crystal & symmetry & case & method & electronic DOS in a window of about ±0.4 eV centered on the Fermi energy [states/eV per atom] \\
\hline
LaRu3GeSi & P6/mmm & - & r²SCAN & 0.801 \\
Ru3Ni5Ge2Si2 & P3m1 & +1.6% biaxial strain in the (0001) plane & PBE & 0.639 \\